| Formula | Symmetry | Case | Functional | Remark | Result |
|---|---|---|---|---|---|
| N-doped Pca2₁ ZrO2 with N substituting on 3.12% of the anion sublattice and compensating O vacancies on 1.56% of O sites | - | stress-free, Zr32O61N2 cell | DFT (LDA) | not checked against measurements | lattice constant a 5.208 Å; lattice constant b 5.020 Å; lattice constant c 5.051 Å |
| gas-phase dissociative electron attachment e⁻ + nOctSH → CH3CH2CH2CH2CH2CH2CH2CHSH + H⁻ | - | parent molecule: 1-octanethiol | B2GP-PLYP-D3(BJ)//ωB97X-D3(BJ) | not checked against measurements | thermochemical threshold energy at 0 K 3.37 eV |
| amorphous indium-zinc oxide (1:1 In:Zn) | - | O atom (of a hydroxyl; neighbours Zn at 2.11 Å (which has 5 O), In at 2.19 Å (6 O), In at 2.40 Å (6 O); H at 0.972 Å; 0.97 Å from the defect) at interstitial H (charge -1; as a hydroxyl; nearest metals Zn at 2.2 Å, Zn at 2.4 Å, In at 2.6 Å, In at 2.6 Å and In at 2.7 Å) | HSE06 ΔSCF on r²SCAN geometries | a learned potential made the glass; metals trap two of the electrons, and in HSE06 such forms are almost never as stable as charge +1; includes a lasting rearrangement of the glass; without the cell's charged background, about 0.2 eV higher per unit of positive charge | core-level O 1s binding-energy shift (relative to its element's mean in the defect-free film) 0.46 eV |
| reaction Ti(CH3CH(CH3)O)2(NH2)* → Ti(CH3CH(CH3)OH)(CH3CH(CH3)O)(NH)* on N/Ti-terminated TiN(100) | - | - | r²SCAN+rVV10//rev-vdW-DF2 | this method puts whole depositions too far uphill | reaction energy (each species adsorbed separately) 1.78 eV |
| Mo(PhEt)2 adsorbed on Mo(321) | - | PhEt: ethylbenzene | detailed balance with unit sticking on r²SCAN+rVV10//rev-vdW-DF2 | the same calculation in rev-vdW-DF2 missed its lab check on binding energies | log10 of the desorption rate constant in s⁻¹ (200 °C) -50.9; log10 of the desorption rate constant in s⁻¹ (300 °C) -38.9; log10 of the desorption rate constant in s⁻¹ (400 °C) -30.5 |
| amorphous InGaZnO4 quenched at 3 K/ps | - | O atom (bonded to 1 In, 2 Ga and 1 Zn at 1.89 to 2.45 Å), defect-free, quenched sample 4 | HSE06 on r²SCAN geometries | such values missed their lab check; a learned potential made the glass | quadrupole coupling C_Q of ¹⁷O 3.21 MHz |
| 2 QL α-In2Se3 film (octahedral sides in, tetrahedral sides out) sheared from AbBcA BaCcB to AbBcA CbAaC stacking order | - | at -2% biaxial strain, sites lettered from the bottom, anions in capitals | optB86b-vdW | not checked against measurements; a layer's own planes slip at some shifts, so it may keep its form only by symmetry | lattice constant (fixed at the lone layer's with this strain) 3.966 Å; change in the electrostatic potential step (vacuum above minus below) -52.0 mV; switchable 2D polarization (half the magnitude of the change in the vertical dipole per area) 0.230 pC/m |
| amorphous Al2O3 bearing 7.2 OH groups per square nanometer | - | F atom (bonded to Ti, and to Al of the surface) of intact adsorbed TiF4, coverage 0.90 per nm² | r²SCAN ΔSCF on r²SCAN+rVV10 geometries | not checked against measurements; one small patch, and a learned potential made the glass; the surface is metastable, as it has a lower form; partly dissociated, with a bond stretched by over 18%; a bond of the surface opens | core-level F 1s binding-energy shift (relative to F bonded to Ti in gaseous TiF4) -2.78 eV; initial-state part of the F 1s shift (relative to F bonded to Ti in gaseous TiF4) -2.16 eV; final-state (screening) part of the F 1s shift (relative to F bonded to Ti in gaseous TiF4) -0.62 eV |
| amorphous In-Zn oxide (In:Zn = 1:3) | - | In atom (bonded to 5 O; to 6 O without the defect; 2.42 Å from the defect) at an O vacancy holding one H (charge +1; as H on metal; the missing O was bonded to 1 In and 3 Zn; nearest metals Zn at 2.0 Å, Zn at 2.0 Å, In at 2.4 Å, Zn at 2.4 Å and Zn at 3.2 Å) | HSE06 on r²SCAN geometries | such values missed their lab check, which had only other elements; a learned potential made the glass | quadrupole coupling C_Q of ¹¹⁵In 325 MHz |
| bare (110) face of tungsten | - | reaction Hf(OiPr)4 → Hf(OiPr)3* + OiPr* (Hf(OiPr)4 = tetraisopropoxohafnium) at a full inhibitor layer of acetic acid (bound by AcOH → C2H3O2* + ½ H2; 7.4 per nm²), less one molecule per cell,, 1.48 nm² cell, gas at 10 Pa | transition-state theory on r²SCAN+rVV10 | not checked against measurements; a higher saddle may lie on the way; the inhibitors move aside, over an unknown barrier; with estimated vibrations | log10 of the prefactor of the reaction from the adsorbed state in s⁻¹ (250 °C) 10.3; log10 of the rate constant of the reaction from the adsorbed state in s⁻¹ (250 °C) -22.6 |
| amorphous indium-gallium oxide (3:1 In:Ga) | - | In atom (bonded to 5 O; 3.75 Å from the defect) at an O vacancy holding one H (charge -1; as H on metal; the missing O was bonded to 3 In and 1 Ga; nearest metals In at 2.0 Å, Ga at 2.1 Å, In at 2.5 Å, In at 3.3 Å and In at 3.6 Å) | LAK on r²SCAN geometries | such values missed their lab check, which had only other elements; a learned potential made the glass; it may ionize in a larger cell; metals trap two of the electrons, and in HSE06 such forms are almost never as stable as charge +1; includes a lasting rearrangement of the glass | quadrupole coupling C_Q of ¹¹⁵In 76 MHz |
| (Mg, Ti)-codoped w-AlN with Mg on 16.7% and Ti on 16.7% of cation sites | - | (0001) film at +2% biaxial strain, one quasi-random Al32Mg8Ti8N48 cell | r²SCAN+rVV10 | - | mean Born effective charge of Al (perpendicular to c) 2.65 e; mean Born effective charge of Al (along c) 2.83 e; mean Born effective charge of Mg (perpendicular to c) 1.86 e; mean Born effective charge of Mg (along c) 2.10 e; mean Born effective charge of Ti (perpendicular to c) 3.42 e; mean Born effective charge of Ti (along c) 3.83 e |
| Al2Lu | Fd-3m | off-center C on Al's site | DFT-r2SCAN | - | relaxation volume (192-site supercell) -5.1 Å³; distance from the defect atom to the nearest Al atom 2.14 Å; displacement of the C defect atom from the center of its site 1.22 Å; Bader charge of the C defect atom -2.18 e |
| PZT 50/50 (Pb2ZrTiO6) | R3m | W interstitial (W_{i}) | DFT-r2SCAN | - | Bader charge of the W atom (defect charge +6) 2.80 e; Bader charge of the W atom (defect charge +2) 1.56 e; Bader charge of the W atom (defect charge +1) 1.25 e; Bader charge of the W atom (defect charge 0) 1.10 e; Bader charge of the W atom (defect charge -1) 0.84 e; Bader charge of the W atom (defect charge -2) 0.62 e |
| (Zn, Zr)-codoped w-GaN with Zn on 16.7% and Zr on 16.7% of cation sites | - | (0001) film at +2% biaxial strain, one quasi-random Ga32Zn8Zr8N48 cell, single domain | r²SCAN+rVV10 | not checked against measurements | elastic constant C11 271 GPa; elastic constant C12 118 GPa; elastic constant C13 107 GPa; elastic constant C33 235 GPa; elastic constant C44 82 GPa |
| Si3N4(0001) (β phase) covered by NH2 at 6.0 per nm² and NH at 6.0 per nm² | - | etch step (*N)2(*NH)SiF + H(g) → (*N)2SiF• + *NH2 (H• breaking the Si-N back bond (to *NH), from the N side), 1.50 nm² cell | HSE06-D3(BJ)//r²SCAN+rVV10 with a ωB97M-V cluster correction | not checked against measurements | adsorption energy before reaction (negative if bound) 0.02 eV |
| gaseous IrCl3(NH2) | - | name: amidotrichloroiridium | ωB97X-D3(BJ) | - | shortest Ir-Cl distance (center to ligand) 2.205 Å; longest Ir-Cl distance (center to ligand) 2.250 Å; Ir-N distance 1.834 Å; smallest Cl-Ir-Cl angle 95 degrees; largest Cl-Ir-Cl angle 161 degrees; smallest Cl-Ir-N angle 90 degrees |
| amorphous MoO3 with 4.1 OH per nm² (a model of molybdenum's native oxide) | - | reaction [C4H9O3P]H* + MoO2Cl2 → [C4H9O3P]MoO2Cl* + HCl at a full inhibitor layer of butylphosphonic acid (bound by BuPO3H2 + OH* → PC4H10O3* + H2O; 3.4 per nm²), less one molecule per cell,, 1.46 nm² cell | r²SCAN+rVV10 | not checked against measurements; a structure isn't fully relaxed; one patch of a glass that a learned potential made; the reference layer relaxed to a lower form | reaction energy (from the separated reactants to the separated products) -0.17 eV |
| gaseous Si(NMe2)3(OiPr) | - | name: tris(dimethylamino)(isopropoxy)silane | ωB97X-D3(BJ) | - | Hirshfeld charge on the Si atom 0.48 e; Hirshfeld charge on each dimethylamido ligand -0.11 e; Hirshfeld charge on the isopropoxo ligand -0.14 e |
| amorphous Cu80C20 | - | melt-quenched | r²SCAN on PBEsol geometries | some light atoms bonded to each other; not fully relaxed; a learned potential made the glass | rough share of the projected density of states at the Fermi level (on Cu) 89 %; rough share of the projected density of states at the Fermi level (on C) 11 % |
| alpha-quartz silicon dioxide | - | substitutional N on the O site paired with substitutional As on the Si site (N_{O}–As_{Si}), charge +1, spin 1/2, about C1 symmetry, nucleus: O with 2 Si at 1.60 to 1.63 Å, 2.76 Å from the atom with the most spin | DFT-HSE06 | - | principal ¹⁷O hyperfine value (smallest in size) 1.57 MHz; principal ¹⁷O hyperfine value (middle in size) 1.98 MHz; principal ¹⁷O hyperfine value (largest in size) -4.66 MHz; core-polarization part of the isotropic ¹⁷O hyperfine coupling 1.59 MHz |
| Hf0.5Zr0.5O2:La,F (P21/c monoclinic) with 3.12% cation-site La and 1.56% anion-site F | - | stress-free, one quasi-random Zr16Hf15LaO63F cell | r²SCAN+rVV10 | - | effective coordination number of O 3.4; mean bond length of O 2.140 Å; effective coordination number of F 2.7; mean bond length of F 2.197 Å |
| B-doped wurtzite Al0.67Sc0.33N with B on 8.33% of cation sites | - | stress-free, one quasi-random Al28Sc16B4N48 cell | r²SCAN+rVV10 | - | mean Born effective charge of N (perpendicular to c) -2.78 e; mean Born effective charge of N (along c) -2.94 e |
| the aqueous cleavage of the Ge-O bond of GeH2(SiH3)-OH (a cluster model of SiGe) by HF with H3O⁺ | - | 3 further explicit waters, etchant at 1 mol/L, its parts already together, associative path | LC-ωPBE-D3(BJ)/SMD//B3LYP-D4 | this method missed its lab check; no saddle was found, so a constrained structure stands in for it | Gibbs energy of the first transition state relative to the separated reactants (Ge-F forms and H transfer, 25 °C) 28.3 kJ/mol; Gibbs energy of the second transition state relative to the separated reactants (Ge-O breaks, 25 °C) 17.0 kJ/mol |
| intermediate in the aqueous cleavage of the Si-Si bond of SiH3-SiH3 (a cluster model of silicon) by NH3 | - | 3 further explicit waters, etchant at 1 mol/L, direct path with no adduct; at this point: with the bond broken and a new group on the center | B3LYP-D4/C-PCM | - | Si-Si distance (bond to the leaving group) 4.016 Å; Si-N distance (new bond) 1.825 Å; angle between the new bond and the bond to the leaving group 93 degrees |
| scission of surface-bound CCHCHCCHC into surface-bound CHCCHCHC and a carbon adatom on Ru(10-11) | - | - | rev-vdW-DF2 | not checked against measurements | reaction energy (each species adsorbed separately) -0.06 eV |
| hexagonal gallium(III) nitride | - | H interstitial paired with a vacant Ga site (H_{i}–Vac_{Ga}), net spin 2 μB at charge 0 and 1 μB at charge -1 | HSE06 + one-dimensional multiphonon theory | the spin is unsure; the carrier changes its orbital on the way; other routes probably dominate; such values missed their lab check badly, and real capture can be far faster | direct multiphonon capture cross-section at 300 K (hole capture at charge -1) 3.4e-18 cm²; direct multiphonon capture cross-section at 150 K (hole capture at charge -1) 3.4e-18 cm²; direct multiphonon capture cross-section at 450 K (hole capture at charge -1) 5.6e-18 cm²; direct multiphonon capture coefficient at 300 K (hole capture at charge -1) 3.4e-11 cm³/s; activation energy of the capture cross-section near 300 K (hole capture at charge -1) 0.02 eV |
| gas-phase EI fragmentation pathway HfH2Cl2 + e⁻ → HfH2Cl + Cl⁺ + 2e⁻ | - | - | B2GP-PLYP-D3(BJ)//ωB97X-D3(BJ) | not checked against measurements | thermochemical threshold energy at 0 K 18.44 eV |
| Si3Ge (P-4m2) with Sn on 2.08% of the Ge sites (2.5×10²⁰ cm⁻³) | - | ordered alloy, periodic array of neutral dopants, at the undoped r2SCAN lattice, no spin-orbit coupling | TASK on r²SCAN geometries | the same calculation in HSE06 missed its lab check | theoretical change in the band gap on doping (between the host-like band edges) -0.014 eV |
| interstitial F at the metastable form of the coincidence interface of IrAl(110) with O-terminated α-quartz SiO2(0001) | - | most stable site, one solute atom per 1.27 nm², matched at 10:6 surface cells, rotated by 0°, SiO2 strained by 1.4% and -0.6% | DFT-r2SCAN | an idealized interface, with no sites tried inside the SiO2; the partner has distorted; the clean interface may be only metastable; the host has moments that may be an artifact | shortest F-Al distance from the solute 1.78 Å; Bader charge of the F solute -0.96 e; Voronoi volume of the F solute 15.3 Å³ |
| germanium-I | - | Ge interstitial (Ge_{i}), at the measured lattice, charge +1, spin 1/2, about Cs symmetry, nucleus: Ge with 5 Ge at 2.41 to 2.82 Å, 5.13 Å from the atom with the most spin | r²SCAN on HSE06 geometries | this charge is never the stable one; the isotropic part lacks core polarization | isotropic ⁷³Ge hyperfine coupling a -18.5 MHz; axial ⁷³Ge hyperfine coupling b (A∥ = a + 2b) -1.89 MHz |
| hydrogenated amorphous SiCN with 39 atomic percent hydrogen (simulated as Si36N22C28H54) | - | reaction Si-C + HCl → Si-Cl + H-C of one molecule with one Si-C bond, at one 1.87 Å bond picked as typical, with the attacked Si bonded to 1 N and 3 C, and the leaving C to 2 H and 2 Si at angles of 105°, 113° and 117° to the bond, at the transition state | r²SCAN+rVV10 | the glass is a bond-switching model; the highest of 2 saddles | Bader charge of the attacked Si 2.74 e; Bader charge of the leaving C -0.83 e; Bader charge of the molecule's Cl -0.71 e; Bader charge of the transferred H -0.08 e |